DFT (LDA) gives ordered NbW0.5Mo0.5S4 [Pmm2, orthorhombic] (remark: doubtful: it includes the strain energy of another functional's geometry) a ΔEf of -1.15 eV per atom.
PET-OMat-S (machine-learned potential) gives YNiAl [P-62m, hexagonal] a ΔEf of -0.61 eV per atom.
DFT (PBEsol) gives AlB2-type YSi2 a ΔEf of -0.62 eV per atom.
DFT (PBE) gives Pb2LaNbO6 [Pmm2, orthorhombic] (remark: doubtful: it includes the strain energy of another functional's geometry) a ΔEf of -2.18 eV per atom.
DFT (r2SCAN) gives PtNiGe [Pmmn, orthorhombic] (remark: doubtful: it includes the strain energy of another functional's geometry) a ΔEf of -0.25 eV per atom.
PET-MAD-S 1.6 (machine-learned potential) gives Hf3CN2 [Immm, orthorhombic] a ΔEf of -1.71 eV per atom.
Experimentally, Al3Co (phase not stated) has a formation enthalpy of -36.4 kcal/mol, or -0.395 eV/atom (298 K). PET-OMat-S (machine-learned potential) predicts that Al3Co [Pm-3m, cubic] has a ΔEf of -0.22 eV per atom.
optB88-vdW predicts that Ti3MoN2 [Imm2, orthorhombic] (remark: doubtful: it includes the strain energy of another functional's geometry) has a ΔEf of -1.22 eV per atom.